DFT results

[DFT-r2SCAN] Hg2P2Se6 (C2/c), species: O2, start: crystal: energy released on O2 uptake = 5.57 eV per molecule, relative mass taken up as O2 in the first step = 8.5 %
[DFT-r2SCAN] SrLi3NaP2 (R3m): crystallographic density Dx = 2.34 g/cm^3, energy above the lowest-energy combination of other phases = 24 meV atom⁻¹, cohesive energy = 2.93 eV/atom